Computed values

GFN1-xTB (tight binding) run on ZrWSe4 (space group Pc, #7) (remark: doubtful: it relaxed to a cell whose proportions differ from the given one's by over 8%) finished: elastic Debye temperature = 235.9 K
DFT-r2SCAN run on BaTiO3 (space group Amm2), +2.4% biaxial strain in the (100) plane finished: energy relative to the unstrained cell = 5.822 meV/atom, mean in-plane stress, positive in tension = 3.047 GPa
GFN1-xTB (tight binding) run on MoSSe, sheet, +2% biaxial strain in its plane finished: hole mass (harmonic mean over directions) = 1.258 m_e, energy relative to the unstrained cell = 7.747 meV/atom, mean in-plane stress, positive in tension = 1.879 N/m
PET-OMat-S (machine-learned potential) run on Ti3CoPd2Ge3 (space group Amm2, #38) finished: shear modulus (Hill average) = 62.74 GPa, Young's modulus (Hill average) = 165.2 GPa